Simulation summary

Compound  Method  Remark  Migration barrier of the Ru interstitial or interstitialcy (along [1-10]) [eV]
diffusion of Ru within the plane of the Σ3 (112)/[11̄0] symmetric tilt GB of FCC Cu  RPBE  the same calculation in r2SCAN missed its lab check; may depend on the cell's width  0.76